Calculated properties

Formula  Case  Method  Remark  Result
a free-standing (001) film of 6 cation layers cut from polar orthorhombic (Pca21) ZrO2  polar axis c, with 2 × (O added as a peroxide) on each face per 27 Å² cell, faces named by its polarization as cut  LDA on r2SCAN+rVV10 geometries  not checked against measurements; the film left that phase as it relaxed, and what it became depends on the search; rough, as the bare film leaves this phase  energy change on O₂ uptake by the bare film to form peroxide, per oxygen atom added (negative if favored) -0.328 eV
a free-standing (011) film of 8 cation layers cut from polar orthorhombic (Pca21) HfO2  polar axis c, with 3 H2O taken up on each face per 37 Å² cell  r2SCAN+rVV10  this method missed its lab check; includes the effect of the field from its faces' net charge; rough, as the bare film leaves this phase  reaction energy per H₂O taken up by the bare film (negative if exothermic) -1.326 eV